At the DFT-PBEsol level, Hf2RuN3 (Immm) shows an electronic DOS in a window of about ±0.2 eV centered on the Fermi energy of 0.232 states/eV per atom, a G$_{Hill}$ of 81.20 GPa, an E$_{Hill}$ of 222.8 GPa, a ν$_{VRH}$ of 0.372, a longitudinal sound velocity v$_l$ (polycrystalline) of 5.598 km s⁻¹ and an isotropic aggregate V$_S$ of 2.527 km s⁻¹.
According to DFT-HSE06, tetragonal ScCu$_2$Ga (P4/mmm) has an electronic DOS in a window of about ±0.2 eV centered on the Fermi energy of 0.321 states/eV per atom, an avg. Fermi velocity v$_F$ of 6.425 10⁵ m/s, a G$_{Hill}$ of 23.42 GPa, an E$_{Hill}$ of 64.76 GPa, a c$_{11}$ of 117.8 GPa and a c$_{12}$ of 65.26 GPa.
At the DFT-r2SCAN level, orthorhombic Ti$_3$InC (Cmmm) (on the lattice of Ti3InN) shows an electronic DOS in a window of about ±0.2 eV centered on the Fermi energy of 0.522 states/eV per atom.
At the DFT-r2SCAN level, tetragonal ZrAgPdAl (I-4m2) (on the lattice of ZrRhPdAl) shows an electronic DOS in a window of about ±0.2 eV centered on the Fermi energy of 0.412 states/eV per atom, an avg. Fermi velocity v$_F$ of 3.683 10⁵ m/s, a direction-averaged ω$_p$ of 3.271 eV, a bare in-plane plasma frequency ω$_p$,ab of 3.530 eV, an unscreened plasma frequency along c of 2.678 eV and a direction-averaged ρλ of 21.31 10⁻¹⁶ Ω m².
At the r2SCAN+rVV10 level, monoclinic TiHfTaGe$_6$ (P2) shows an electronic DOS in a window of about ±0.2 eV centered on the Fermi energy of 0.285 states/eV per atom.
At the DFT-HSE06 level, cubic VW (Pm-3m) shows an electronic DOS in a window of about ±0.2 eV centered on the Fermi energy of 0.711 states/eV per atom, an avg. Fermi velocity v$_F$ of 6.672 10⁵ m/s and a relative energy E$_{rel}$ (reference: Cmmm structure) of -15.36 meV atom⁻¹.
At the DFT (LDA) level, cubic Cu$_3$BiS$_4$ (P-43m) shows an electronic DOS in a window of about ±0.2 eV centered on the Fermi energy of 0.537 states/eV per atom.
According to DFT-PBEsol, TaZr2W3C3 (P3m1) has an electronic DOS in a window of about ±0.2 eV centered on the Fermi energy of 0.423 states/eV per atom.
At the LAK level, orthorhombic ZnRuGa (Pmmm) shows an electronic DOS in a window of about ±0.2 eV centered on the Fermi energy of 0.570 states/eV per atom and an avg. Fermi velocity v$_F$ of 5.040 10⁵ m/s.
At the HISS+SOC level, tetragonal SrMg$_2$InSn (I4mm) (+3.6% shear strain between [110] and [001]) shows an electronic DOS in a window of about ±0.2 eV centered on the Fermi energy of 0.206 states/eV per atom, an E(ε) − E(0) of 4.074 meV atom⁻¹ and a shearing stress (τ) of 1.289 GPa.
At the DFT-HSE06 level, V5Ru (Cmmm) (+1.5% biaxial strain in the (100) plane, other dimensions held) shows an electronic DOS in a window of about ±0.2 eV centered on the Fermi energy of 0.705 states/eV per atom, an E(ε) − E(0) of 9.219 meV atom⁻¹ and a half-trace of the in-plane stress tensor (compression negative) of 7.299 GPa.
According to vdW-DF2, hexagonal SrAg$_5$ (P6/mmm) (on the lattice of SrMg5) has an electronic DOS in a window of about ±0.2 eV centered on the Fermi energy of 0.426 states/eV per atom.
According to DFT-r2SCAN, RhPt2Zn (I-4m2) has an electronic DOS in a window of about ±0.2 eV centered on the Fermi energy of 1.202 states/eV per atom, an avg. Fermi velocity v$_F$ of 2.197 10⁵ m/s, a direction-averaged ω$_p$ of 3.884 eV, a bare in-plane plasma frequency ω$_p$,ab of 4.161 eV, an unscreened plasma frequency along c of 3.259 eV and a direction-averaged ρλ of 9.391 10⁻¹⁶ Ω m².
According to DFT-HSE06, cubic InTe (Fm-3m) (+3% shear strain between [001] and [110]) has an electronic DOS in a window of about ±0.2 eV centered on the Fermi energy of 0.456 states/eV per atom, an avg. Fermi velocity v$_F$ of 9.862 10⁵ m/s, an E(ε) − E(0) of 1.222 meV atom⁻¹ and a shearing stress (τ) of 0.337 GPa.
At the DFT-PBEsol level, tetragonal AgCuZnGeTe$_4$ (I-4) (+1.5% biaxial strain in the (001) plane, other dimensions held) shows an electronic DOS in a window of about ±0.2 eV centered on the Fermi energy of 0.137 states/eV per atom, an E(ε) − E(0) of 4.292 meV atom⁻¹ and a half-trace of the in-plane stress tensor (compression negative) of 1.563 GPa.
According to r2SCAN+rVV10, orthorhombic CaNiC$_2$ (Amm2) has an electronic DOS in a window of about ±0.2 eV centered on the Fermi energy of 0.116 states/eV per atom.